Pd2NiSi2 in P3m1 / r²SCAN / calculated density 7.110 g/cc / average nearest-neighbor distance 2.400 Å / lattice parameter a 3.692 Å / length of lattice vector c 12.96 Å / mean distance between the palladium site and the 8 closest atoms 2.535 Å
Hf2Ta3As4 in Cm / r²SCAN / calculated density 11.20 g/cc / average nearest-neighbor distance 2.651 Å / lattice parameter a 13.94 Å / b-axis lattice constant 3.530 Å / length of lattice vector c 9.724 Å / conventional unit-cell parameter β 132.0 degrees
cubic YNi₄Cd in F4̄3m, biaxially strained by -0.5% in the (001) plane / r²SCAN / calculated density 8.598 g/cc / average nearest-neighbor distance 2.578 Å / shortest Y–neighbor distance in the first coordination shell 2.881 Å / maximum first-shell bond length around yttrium 3.013 Å / εzz (z normal to the (001) plane) 0.475 %
monoclinic Y₄Sn₅Ge in C2/m / r²SCAN / calculated density 6.395 g/cc / average nearest-neighbor distance 2.998 Å / lattice parameter a 8.367 Å / b-axis lattice constant 8.774 Å / length of lattice vector c 8.311 Å / conventional unit-cell parameter β 119.6 degrees
orthorhombic VRhCoNi in Pmmm / GGA-PBEsol / calculated density 9.746 g/cc / average nearest-neighbor distance 2.526 Å / lattice parameter a 3.522 Å / b-axis lattice constant 3.623 Å / length of lattice vector c 3.625 Å / mean distance between the nickel site and the 12 closest atoms 2.539 Å
tetragonal MoFe₈ in I4/mmm / GGA-PBEsol / calculated density 9.348 g/cc / average nearest-neighbor distance 2.363 Å / lattice parameter a 7.432 Å / length of lattice vector c 3.490 Å / mean distance between the iron site and the 12 closest atoms 2.468 Å
trigonal Nb₃CrC₂N₂ in P3m1 / r²SCAN / calculated density 7.539 g/cc / average nearest-neighbor distance 2.155 Å / lattice parameter a 3.020 Å / length of lattice vector c 10.67 Å / mean distance between the chromium site and the 6 closest atoms 2.156 Å
tetragonal PtRu₈ in I4/mmm / r²SCAN / calculated density 13.44 g/cc / average nearest-neighbor distance 2.643 Å / lattice parameter a 8.073 Å / length of lattice vector c 3.805 Å / mean distance between the ruthenium site and the 12 closest atoms 2.688 Å
tetragonal TiNb₂C₂ in P4/mbm / r²SCAN / calculated density 7.378 g/cc / average nearest-neighbor distance 2.271 Å / lattice parameter a 6.052 Å / length of lattice vector c 3.168 Å / mean distance between the carbon site and the 9 closest atoms 2.395 Å
triclinic HfTe₂I₂ in P1̄ / HSE06+D3 / calculated density 6.432 g/cc / average nearest-neighbor distance 2.824 Å / lattice parameter a 7.325 Å / b-axis lattice constant 7.579 Å / length of lattice vector c 8.002 Å / mean first-shell distance ⟨R⟩ for the Te site 2.681 Å
Hg2Pb4SeTe5 in P3m1 / GGA-PBEsol / calculated density 6.718 g/cc / average nearest-neighbor distance 2.933 Å / lattice parameter a 4.572 Å / length of lattice vector c 26.58 Å / mean distance between the lead site and the 4 closest atoms 3.087 Å
tetragonal AgCa₂AlTe₄ in I4̄2m / r²SCAN / calculated density 4.042 g/cc / average nearest-neighbor distance 2.769 Å / lattice parameter a 6.643 Å / length of lattice vector c 13.51 Å / mean distance between the calcium site and the 4 closest atoms 3.042 Å